compound & symmetry & functional & remark & net spin moment [μB per atom] \\
\hline
Sr2IrTaO6 & C2/m & DFT (r2SCAN) & - & 0.00 \\
Ni$_{5}$O$_{8}$ & R$\bar{3}$m & r²SCAN+U+rVV10 & - & 0.00 \\
lanthanum yttrium oxide & Ibca & hybrid DFT (HSE06) & - & 0.00 \\
Ca$_{2}$BiGaO$_{6}$ & P2$_{1}$/c & DFT (r2SCAN) & - & 0.00 \\
ErCo2Si2 & I4/mmm & DFT (r2SCAN) & 4f moments left out & 0.00 \\
Sr$_{3}$Au$_{8}$Sn$_{3}$ & Pnnm & DFT (r2SCAN) & - & 0.00 \\
ordered GaSb$_{0.5}$P$_{0.5}$ & I$\bar{4}$2d & DFT (r2SCAN) & - & 0.00 \\
LiPtGa$_{2}$ & Fm$\bar{3}$m & DFT (r2SCAN) & - & 0.00 \\
PdAs2 & Pnnm & DFT (r2SCAN) & - & 0.00 \\
SrNdCuS$_{3}$ & Pnma & DFT (r2SCAN) & 4f moments left out & 0.00 \\
RuZn$_{4}$ & I4/m & DFT (r2SCAN) & the magnetic order is undecided & 0.03 \\
Y2ScRu & Pnma & DFT (r2SCAN) & - & 0.00 \\